Simulation summary

Compound; Symmetry; Case; Method; Remark; Result
ordered CdSe0.5Te0.5; P-4m2; (001) plane strained biaxially by +2%; Stillinger-Weber (force field); -; "energy relative to the unstrained cell 5.499 meV/atom; mean in-plane stress, positive in tension 1.403 GPa"
Si2CN4; Aea2; (001) plane strained biaxially by +1.2%; PET-MAD-S 1.6 (machine-learned potential); -; "energy relative to the unstrained cell 4.758 meV/atom; mean in-plane stress, positive in tension 4.821 GPa"
titanium tantalum silicide TiTaSi4; Amm2; -0.5% uniaxial deformation along [010]; MACE-MPA-0 (machine-learned potential); -; "energy relative to the unstrained cell 0.277 meV/atom; uniaxial stress, positive in tension -1.240 GPa"
ordered AlP0.2As0.8; I-4; (001) plane strained biaxially by -3%; PBE; -; "energy relative to the unstrained cell 15.49 meV/atom; mean in-plane stress, positive in tension -3.708 GPa"
ordered ZnS0.6Te0.4; R3m; -3% uniaxial deformation along [11-20]; PET-MAD-S 1.6 (machine-learned potential); -; "energy relative to the unstrained cell 5.607 meV/atom; uniaxial stress, positive in tension -2.540 GPa"
ordered Mg0.75Zn0.25O; Pm-3m; (001) plane strained biaxially by -1.6%; LDA; -; "energy relative to the unstrained cell 5.101 meV/atom; mean in-plane stress, positive in tension -5.837 GPa"
orthorhombic LaScO3; -; (001) plane strained biaxially by -1.2%; MACE-MPA-0 (machine-learned potential); -; "energy relative to the unstrained cell 3.132 meV/atom; mean in-plane stress, positive in tension -3.148 GPa"
InGaScAlO6; R3; -1% uniaxial strain along [0001]; CHGNet 0.3.0 (machine-learned potential); -; "energy relative to the unstrained cell 0.573 meV/atom; uniaxial stress, positive in tension -1.671 GPa"
VS2; Pa-3; +1% biaxial strain in the (001) plane; CHGNet 0.3.0 (machine-learned potential); -; "energy relative to the unstrained cell 2.394 meV/atom; mean in-plane stress, positive in tension 1.951 GPa"
In3NAsSb; P3m1; (0001) plane strained biaxially by -0.8%; LDA; doubtful: it includes the strain energy of another functional's geometry; energy relative to the unstrained cell -0.385 meV/atom
aluminum oxide Al2O3; R3m; [0001] axis strained by +2.4%, remaining dimensions unchanged; rigid-ion Morse (force field); -; "energy relative to the unstrained cell 5.428 meV/atom; uniaxial stress, positive in tension 7.806 GPa"
Cu2InAlO4; C2/m; +1% biaxial strain in the (001) plane, other dimensions held; r2SCAN; -; "energy relative to the unstrained cell 3.068 meV/atom; mean in-plane stress, positive in tension 4.068 GPa"